{"formula": "Ba3Gd4O9", "sg": "R3, #146", "xc": "r2SCAN", "axial strain ε_a (%) at a volume strain of 1%": 0.31, "percent change in lattice parameter c per 1% change in volume": 0.37}
{"formula": "LaPt2Si2", "sg": "P4/nmm, #129", "xc": "r2SCAN", "axial strain ε_a (%) at a volume strain of 1%": 0.37, "percent change in lattice parameter c per 1% change in volume": 0.27}
{"formula": "BaSc2F8", "sg": "C2/m, #12", "xc": "r2SCAN", "axial strain ε_a (%) at a volume strain of 1%": 0.28, "percent change in lattice parameter b per 1% change in volume": 0.36, "percent change in lattice parameter c per 1% change in volume": 0.33}
{"formula": "Lu3ScO6", "sg": "R-3, #148", "xc": "r2SCAN", "axial strain ε_a (%) at a volume strain of 1%": 0.31, "percent change in lattice parameter c per 1% change in volume": 0.38}